DFT results

According to RPBE//rev-vdW-DF2, SiH3CH2CHCH2* → SiH2CH2CHCH2* + H* on Co/Si-terminated CoSi(100) (remark: not checked against measurements) has a reaction energy (each species adsorbed separately) of -0.36 eV.
According to rev-vdW-DF2, the reaction TiCpCl* → TiCl* + (Cp)* on Al-terminated γ-TiAl(110) (remark: this method puts whole depositions too far uphill) has a reaction energy (each species adsorbed separately) of 1.46 eV.
At the r2SCAN+rVV10//rev-vdW-DF2 level, CH3CO* → CH3C* + O* on Ru(10-11) (remark: not checked against measurements) shows a reaction energy (each species adsorbed separately) of -1.27 eV.
According to optB88-vdW//rev-vdW-DF2, AlHCl_ads → AlCl_ads + H_ads on aluminum-terminated Al3Ta(110) (remark: this method puts whole depositions too far uphill) has a reaction energy (each species adsorbed separately) of 0.62 eV.
At the rev-vdW-DF2//r2SCAN+rVV10 level, the reaction O-H* + SiCl4 → O-SiCl3* + HCl (first ligand exchange) on hydroxylated anatase TiO2(001), with 4.7 terminal OH per nm² (1.28 nm² cell) (remark: not checked against measurements) shows a reaction energy (from the separated reactants to the separated products) of -0.36 eV, a reaction energy (from the separated reactants to the adsorbed products, before desorption) of -0.67 eV and a desorption energy of the gaseous product of 0.32 eV.
According to rev-vdW-DF2, *SiCl2N(CH3)2 → *N(CH3)2 + *SiCl2 on the Si-terminated (111) facet of CoSi2 (remark: not checked against measurements) has a reaction energy (each species adsorbed separately) of 0.39 eV.
At the optB88-vdW//rev-vdW-DF2 level, CH3C(CH3)OH* → CH3C(CH3)O* + H* on Ir(111) (remark: not checked against measurements) shows a reaction energy (each species adsorbed separately) of -0.04 eV.
At the r2SCAN+rVV10 level, the reaction Si-H* + MoOF4 → Si-F* + MoHOF3 on Si(100)-(2×1):H with one H per dimer atom (1.18 nm² supercell) (remark: not checked against measurements) shows a reaction energy (from the separated reactants to the adsorbed products) of -0.30 eV, a reaction energy (from the separated reactants to the separated products) of 0.21 eV and a desorption energy of the gaseous product of 0.51 eV.
At the RPBE//r2SCAN+rVV10 level, the reaction Cl* + H* → HCl(g) (recombinative desorption) at two top atoms that surface each other across a trough (Si-Cl and Ge-H) on hydrogen-passivated silicon (110) surface outside the reaction site (1.25 nm² surface cell) (remark: not checked against measurements) shows a reaction energy (to the separated products) of 2.29 eV, a reaction energy (to the adsorbed products, before desorption) of 2.32 eV and a desorption energy of the gaseous product of -0.03 eV.
According to optB88-vdW//rev-vdW-DF2, the reaction CH3CH(CH3)NCHCNC(CH3)CH3* → CH3CH(CH3)NCHCNC(CH2)CH3* + H* on Si-terminated NiSi2(111) (remark: not checked against measurements) has a reaction energy (each species adsorbed separately) of -0.14 eV.
According to optB88-vdW//rev-vdW-DF2, the elementary step cyclo[C(CH2CH3)CH2CH2CH2CH2]* → cyclo[C(CH2CH3)CH2CH2CH2CH]* + H* on the Mo(110) surface (remark: not checked against measurements) has a reaction energy (each species adsorbed separately) of -0.79 eV.
According to rev-vdW-DF2//r2SCAN+rVV10, the reaction aniline → NHPh* + H* (by N-H scission) on monoclinic HfO2(-111) hydroxylated to 2.3 OH/nm² at terminal sites and 2.3 OH/nm² at bridging sites (1.31 nm² supercell) (remark: not checked against measurements; the reference surface relaxed to a lower form; the surface rearranged as it relaxed) has a reaction energy (from the separated reactants to the adsorbed products, with the surface annealed) of -0.79 eV.
According to rev-vdW-DF2 on r2SCAN+rVV10 geometries, the reaction Si-O + HBr → Si-Br + H-O of one molecule with one Si-O bond in phosphosilicate glass (PSG) with P:Si = 1:8 (Si32P4O74 model) (single site chosen for a low-energy product: bond length 1.63 Å, Si under attack with 4 O neighbors, departing O with 2 Si neighbors and a bond angle of 137°) (remark: the same calculation in r2SCAN+rVV10 missed its lab check on reaction energies; the glass is a bond-switching model) has a reaction energy (from the free gas and the empty glass, negative if favourable) of -0.09 eV.
At the optB88-vdW//rev-vdW-DF2 level, the fragmentation of surface-bound Al(CH3CH(CH2)CH3)3F into Al(CH3CH(CH2)CH3)2F and CH3CH(CH2)CH3 adsorbates on the aluminum-terminated (110) face of Al3Ti (remark: this method puts whole depositions too far uphill) shows a reaction energy (each species adsorbed separately) of -0.02 eV.
At the rev-vdW-DF2 level, the reaction AlH2F* → AlHF* + H* on Al/Ir-terminated IrAl(110) (remark: this method puts whole depositions too far uphill; a bond is so stretched that an adsorbate may be little more than its pieces) shows a reaction energy (each species adsorbed separately) of -0.25 eV.
At the r2SCAN+rVV10 level, the reaction WF5* + H2 → WHF4* + HF on amorphous Si3N4 slab with NH2 and NH densities of 4.3 and 4.3 nm⁻² bearing the N-WF5* species left when WF6 reacts with N-H* and gives off HF (1.16 nm² supercell) (remark: not checked against measurements; its edge-sharing tetrahedra may be unusually reactive; one patch of a glass that a learned potential made; the precursor's own reaction is doubtful; the slab has a lower form) shows a reaction energy (from the separated reactants to the separated products) of 1.58 eV and a reaction energy (from the separated reactants to the separated products, with the surface annealed) of 1.43 eV.